First-principles data

Within DFT-r2SCAN, V2W3Cr (space group Cmmm) is found to have a color coordinate L* of 80, an a* value of -1, a CIELAB b* of 0.00 and a C*ab of 1.
Within DFT-r2SCAN, NbW2 (space group P-3m1) is found to have a color coordinate L* of 79, an a* value of 2, a CIELAB b* of 3 and a C*ab of 3.
Within DFT-r2SCAN, SrNi2Zn (space group R3m) is found to have a color coordinate L* of 76, an a* value of 0.00, a CIELAB b* of -6 and a C*ab of 6.
CaAuBi2 (space group P4/nmm) was studied in r2SCAN+rVV10, where its color coordinate L* equals 82, its a* value equals -2, its CIELAB b* equals 3 and its C*ab equals 3.
Y2Rh3CuGe4 (space group P-4m2) was studied in DFT-r2SCAN, where its color coordinate L* equals 74, its a* value equals 6, its CIELAB b* equals 8 and its C*ab equals 10.
Within DFT-r2SCAN, FeRhIrZn (space group F-43m) is found to have a color coordinate L* of 82, an a* value of 0.00, a CIELAB b* of -2 and a C*ab of 2.
Within DFT-r2SCAN, Sr2Ag3In (space group Cm) is found to have a color coordinate L* of 84, an a* value of -3, a CIELAB b* of 4 and a C*ab of 5.
Within DFT-r2SCAN, Ca2AuZn3Al4 (space group P-4m2) is found to have a color coordinate L* of 79, an a* value of -3, a CIELAB b* of 1 and a C*ab of 3.
Within DFT-r2SCAN, Zr2NiRh (space group Amm2) is found to have a color coordinate L* of 78, an a* value of 1, a CIELAB b* of 4 and a C*ab of 4.
Within DFT-r2SCAN, MgIr5Al4 (space group P4/mmm) is found to have a color coordinate L* of 73, an a* value of 1, a CIELAB b* of 3 and a C*ab of 3.
Ti4InC2Bi (space group P-6m2) was studied in DFT-r2SCAN, where its color coordinate L* equals 77, its a* value equals 1, its CIELAB b* equals 9 and its C*ab equals 10.
La6BiP2Te3 (space group C2/m) was studied in r2SCAN+rVV10, where its color coordinate L* equals 59, its a* value equals -1, its CIELAB b* equals -6 and its C*ab equals 6.